Calculations on amorphous silicon zinc oxide (Si0.78Zn0.22O1.78) with r²SCAN+rVV10 (remark: a learned potential made the glass) yield a mass per unit volume of 2.605 g cm⁻³, a Young's modulus of elasticity of 57.728 GPa, an average cation coordination of 3.940, an average bond length d_avg of 1.692 Å and an energy of formation from the elements of -2.712 eV atom⁻¹.

With r²SCAN+rVV10, we obtain for amorphous hafnium silicon lanthanum oxide (Si/(Hf+Si+La) = 0.26, La/(Hf+Si+La) = 0.25) (remark: a learned potential made the glass) a volumetric mass density of 6.83 g cm⁻³.